DFT results

At the r²SCAN level, the (11-20) surface of PdGaO2 [R-3m] (7.3 Å film) shows a density of states N(E) averaged over approximately EF ± 0.2 eV of 0.155 states/eV per atom.